With rVV10, we obtain for monoclinic Te$_4$O$_4$SeS$_3$ (Cm) a heat of formation of -0.53 eV atom⁻¹. Calculations on trigonal Zr$_5$TiN$_6$ (P$\bar{3}$m1) with PET-OMAD-S (machine-learned potential) yield a heat of formation of -1.95 eV atom⁻¹. With RPA@r2SCAN, we obtain for tetragonal Ga$_2$NP (P$\bar{4}$m2) a heat of formation of -0.38 eV atom⁻¹. Calculations on monoclinic Y$_2$SiGeO$_7$ (P2$_1$/m) with DFT (PBEsol) yield a heat of formation of -2.97 eV atom⁻¹. With DFT (r2SCAN), we obtain for rhombohedral MgZn$_3$S$_2$Te$_2$ (R3m) a heat of formation of -0.89 eV atom⁻¹. With PET-OMat-S+D3(BJ) (machine-learned potential), we obtain for rhombohedral ScAs$_3$Se$_6$ (R3m) a heat of formation of -0.50 eV atom⁻¹. Calculations on orthorhombic VMoS$_4$ (Amm2) with optB88-vdW yield a heat of formation of -1.12 eV atom⁻¹. With DFT (LDA), we obtain for monoclinic Rb$_2$InAlS$_4$ (P2/m) (remark: doubtful: it includes the strain energy of another functional's geometry) a heat of formation of -1.14 eV atom⁻¹. With DFT (PBEsol), we obtain for tetragonal Hf$_3$ScTi$_4$As$_4$ (I4mm) a heat of formation of -1.00 eV atom⁻¹. Calculations on rhombohedral In$_2$PSb (R3m) with DFT (PBEsol) yield a heat of formation of -0.09 eV atom⁻¹. Calculations on trigonal HfSnS$_2$Te$_2$ (P3m1) with DFT (LDA) yield a heat of formation of -0.73 eV atom⁻¹. With hybrid DFT (HSE06), we obtain for monoclinic Cd$_2$Pb$_2$AsP$_2$Sb (C2) (remark: doubtful: it includes the strain energy of another functional's geometry) a heat of formation of 0.04 eV atom⁻¹. Calculations on tetragonal YTiO (P4/nmm) with TM yield a heat of formation of -1.99 eV atom⁻¹. With RPA@r2SCAN, we obtain for monoclinic MgAs$_2$O$_6$ (C2/m) a heat of formation of -1.72 eV atom⁻¹. Calculations on tetragonal AgCd$_2$GaS$_4$ (I$\bar{4}$2m) with DFT (PBEsol) yield a heat of formation of -0.59 eV atom⁻¹. Calculations on rhombohedral LiRuF$_6$ (R$\bar{3}$) with DFT (r2SCAN) yield a heat of formation of -2.34 eV atom⁻¹. Calculations on PbLaS2F (P4/nmm) with optPBE-vdW yield a heat of formation of -2.00 eV atom⁻¹. Calculations on hexagonal NbCd$_2$ (P6/mmm) with MS-PBEl yield a heat of formation of 0.31 eV atom⁻¹. Calculations on tetragonal SrAgCuGe$_2$ (I$\bar{4}$m2) with r2SCAN+SOC (remark: doubtful: it includes the strain energy of another functional's geometry) yield a heat of formation of -0.35 eV atom⁻¹. With PET-OMAD-S (machine-learned potential), we obtain for half-Heusler LiInGe (F-43m) a heat of formation of -0.26 eV atom⁻¹. With DFT (r2SCAN), we obtain for MoNi3 (R-3m) a heat of formation of 0.19 eV atom⁻¹. Calculations on rhombohedral Ga$_5$P$_4$Sb (R3m) with DFT (r2SCAN) yield a heat of formation of -0.41 eV atom⁻¹. Calculations on rhombohedral BaS$_2$O$_6$ (R3) with PBEsol+D3(BJ) yield a heat of formation of -1.92 eV atom⁻¹. Calculations on tetragonal Mg$_2$HgZnSe$_4$ (P$\bar{4}$m2) with DFT (PBEsol) yield a heat of formation of -0.81 eV atom⁻¹.